Calculated properties

According to rev-vdW-DF2, the band of the antisymmetric deformation of CH3 bonded to C (mixed with the antisymmetric deformation of CH3 bonded to N; scissor of CH2 bonded to C and N; 5 modes per cell) at the reacting site before the step (O)2Hf(NEtMe)2* + H2O → (O)2Hf(NEtMe)(OH)* + HNEtMe (earlier: Hf(NEtMe)4 binds at O-H and loses NEtMe as HNEtMe, then the grafted group loses NEtMe as HNEtMe to another O-H) on amorphous SiO₂ with a surface OH density of 4.1 nm⁻² (computational cell 1.5 nm² in area) (remark: not checked against measurements; one small patch, and a learned potential made the glass) has an out-of-plane IR intensity per cell of 2.6 km/mol.